{"compound": "Hf3Ge (110) with a Ta (110) overlayer", "method": "r²SCAN+rVV10", "interfacial work of separation [J/m²]": 4.35, "shortest nearest-neighbour distance across the interface [Å]": 2.76, "work function of Ta minus that of Hf3Ge [eV]": 1.05}
{"compound": "Pm-3m MgPd(100) on I23 Bi12SiO20(100)", "method": "r²SCAN+rVV10", "remark": "this method failed a lab check: work of separation", "interfacial work of separation [J/m²]": 1.63}
{"compound": "P6/mmm YSi2(10-10) on C2/m Pt3Si(11-1)", "method": "r²SCAN+rVV10", "interfacial work of separation [J/m²]": 3.57, "shortest nearest-neighbour distance across the interface [Å]": 2.35, "work function of YSi2 minus that of Pt3Si [eV]": -0.79}
{"compound": "LaOS (110) with a Ba4As2O (110) overlayer", "method": "r²SCAN+rVV10", "interfacial work of separation [J/m²]": 1.21, "shortest nearest-neighbour distance across the interface [Å]": 2.22, "interface dipole [eV]": -0.10}
{"compound": "Fm-3m CaF2(110) on Fd-3m Ca2Ta2O7(110)", "method": "r²SCAN+rVV10", "interfacial work of separation [J/m²]": 1.03, "shortest nearest-neighbour distance across the interface [Å]": 2.10, "interface dipole [eV]": -0.97}
{"compound": "CrCu2S4 homobilayer", "method": "r²SCAN+rVV10", "remark": "this method failed a lab check: work of separation", "work of adhesion [J/m²]": 0.327}
{"compound": "I41/amd Sn(100) on Fm-3m CeO2(111)", "method": "r²SCAN+rVV10", "remark": "this method failed a lab check: work of separation", "interfacial work of separation [J/m²]": 0.82}
{"compound": "Nb(110) on TiAl-ended Ti3AlC(111) (antiperovskite structure)", "method": "r²SCAN+rVV10", "interfacial work of separation [J/m²]": 4.51, "interfacial work of adhesion (bounded above by 2γ of the metal) [J/m²]": 4.51, "Young's contact angle [deg]": 35, "interfacial distance [Å]": 2.31}
{"compound": "MgF2 (100) with a HfN (100) overlayer", "method": "r²SCAN+rVV10", "remark": "this method failed a lab check: work of separation", "interfacial work of separation [J/m²]": 0.87}
{"compound": "Pnma NiSi(001) on P2/c ScTaO4(010)", "method": "r²SCAN+rVV10", "remark": "this method failed a lab check: work of separation", "interfacial work of separation [J/m²]": 1.18}
{"compound": "C2/m NbSb2(001) on Cmcm Gd3NbO7(100)", "method": "r²SCAN+rVV10", "remark": "this method failed a lab check: work of separation", "interfacial work of separation [J/m²]": 1.78}
{"compound": "CaCl2 (010) with a ScAl3 (100) overlayer", "method": "r²SCAN+rVV10", "remark": "this method failed a lab check: work of separation", "interfacial work of separation [J/m²]": 0.70}